Simulation summary

GAM run on SrRh2Ga2 (space group Fddd), (010) surface, 5.2 Å film finished: surface energy = 0.98 J/m²
PBEsol+D3(BJ) run on In2Al3P5 (indium aluminum phosphide) (space group R3m), (11-20)-oriented surface, 6.0 Å film (remark: doubtful: it includes the strain energy of another functional's geometry) finished: surface energy = 1.13 J/m²
PBEsol+D3(BJ) run on Cu2InAlTe4 (copper indium aluminum telluride) (space group I-4), (100)-oriented surface, 15.2 Å film (remark: doubtful: it includes the strain energy of another functional's geometry) finished: surface energy = 0.88 J/m²
PBEsol run on intermetallic Y2ScCu3(101) surface (space group P4/mmm), 15.9 Å film finished: surface energy = 1.61 J/m²
HSE06 run on Ba2Pd6CuP (barium palladium copper phosphide) (space group R-3m), (11-20)-oriented surface, 10.2 Å film (remark: doubtful: it includes the strain energy of another functional's geometry) finished: surface energy = 0.80 J/m²
PET-OMat-S (machine-learned potential) run on intermetallic MoPtNi2(100) surface (space group I4/mmm), 7.5 Å film finished: surface energy = 2.40 J/m²
r2SCAN run on Be2Zn3Se5 (beryllium zinc selenide) (space group R3m), (11-20)-oriented surface, 5.8 Å film finished: surface energy = 0.44 J/m²
HSE06 run on Mn2Ge (manganese germanide) (space group P6_3/mmc), (10-10)-oriented surface, 10.7 Å film (remark: doubtful: it includes the strain energy of another functional's geometry) finished: surface energy = 0.80 J/m²
HSE06 run on B2 FeSi(110) surface, 9.7 Å film (remark: doubtful: it includes the strain energy of another functional's geometry) finished: surface energy = 2.18 J/m²
TM run on intermetallic TiPd2Sn(100) surface (space group I4/mmm), 8.5 Å film (remark: doubtful: it includes the strain energy of another functional's geometry) finished: surface energy = 1.89 J/m²
AM05 run on Y4CSn2(100) surface (space group I4/mmm), 11.8 Å film (remark: doubtful: it includes the strain energy of another functional's geometry) finished: surface energy = 1.24 J/m²
PBEsol run on Cs2YbCl4 (cesium ytterbium chloride) (space group I4/mmm), (100)-oriented surface, 5.3 Å film finished: surface energy = 0.17 J/m²
MEAM (force field) run on intermetallic Fe4Pt5(110) surface (space group I4/mmm), 5.7 Å film finished: surface energy = 2.49 J/m²
r2SCAN run on InAl2As3 (space group Pmn21), (010) surface, 12.4 Å film finished: surface energy = 0.62 J/m²
WC run on Pd6SnSb2 (palladium tin antimonide) (space group P-62m), (10-10)-oriented surface, 19.3 Å film (remark: doubtful: it includes the strain energy of another functional's geometry) finished: surface energy = 1.23 J/m²
PET-OMat-S (machine-learned potential) run on intermetallic CoSn2(100) surface (space group I4/mcm), 6.3 Å film finished: surface energy = 0.59 J/m²
r2SCAN+SOC run on intermetallic Sc3TiIr4(110) surface (space group P4/mmm), 6.6 Å film (remark: doubtful: it includes the strain energy of another functional's geometry) finished: surface energy = 2.05 J/m²
r2SCAN run on Al2BAs3(010) surface (space group Imm2), 5.7 Å film finished: surface energy = 1.15 J/m²
r2SCAN run on Mg3ZnO4 (magnesium zinc oxide) (space group Imm2), (100)-oriented surface, 8.7 Å film finished: surface energy = 1.31 J/m²
PBEsol run on Mg2Cd3S5 (magnesium cadmium sulfide) (space group I-4m2), (100)-oriented surface, 6.1 Å film finished: surface energy = 0.54 J/m²
N12 run on intermetallic MgHf2Ni4Al(10-10) surface (space group P-3m1), 7.1 Å film (remark: doubtful: it includes the strain energy of another functional's geometry) finished: surface energy = 2.40 J/m²
N12 run on intermetallic Hf3RhCo2(110) surface (space group P4/mmm), 8.9 Å film (remark: doubtful: it includes the strain energy of another functional's geometry) finished: surface energy = 1.85 J/m²
rev-vdW-DF2 run on Ir2Rh (space group P4/mmm), (110) surface, 7.6 Å film (remark: doubtful: it includes the strain energy of another functional's geometry) finished: surface energy = 3.28 J/m²
HSE06 run on Ti3Se4 (space group C2/m), (010) surface, 6.9 Å film (remark: doubtful: it includes the strain energy of another functional's geometry) finished: surface energy = 0.74 J/m²
r2SCAN+SOC run on TiVMo2N4 (titanium vanadium molybdenum nitride) (space group P3m1), (11-20)-oriented surface, 7.0 Å film (remark: doubtful: it includes the strain energy of another functional's geometry) finished: surface energy = 2.57 J/m²
PBEsol run on Mg2Au4AgAl (space group R-3m), (11-20) surface, 9.1 Å film finished: surface energy = 0.99 J/m²
LDA run on intermetallic Hf3RhCo2Al3(10-10) surface (space group P-62m), 5.9 Å film (remark: doubtful: it includes the strain energy of another functional's geometry) finished: surface energy = 2.45 J/m²
PBEsol run on Ruddlesden-Popper Ba2SnO4(100) surface, 8.3 Å film finished: surface energy = 0.86 J/m²
PET-OMat-S (machine-learned potential) run on Ga2PSb(010) surface (space group C2/m), 5.5 Å film (remark: doubtful) finished: surface energy = 0.46 J/m²
PBEsol+SOC run on TlAt(001) surface (space group Fm-3m), 3.5 Å film finished: surface energy = 0.13 J/m²
PBEsol run on MgY2CoO6 (space group R-3), (11-20) surface, 5.4 Å film finished: surface energy = 1.24 J/m²
PET-OMat-S (machine-learned potential) run on HfNb6Mo2 (space group C2/m), (001) surface, 9.3 Å film finished: surface energy = 2.20 J/m²